We ran RS-DDH+SOC on AcRhH6 (R-3m) and found that its calculated E$_{g}$ (direct) is 3.554 eV.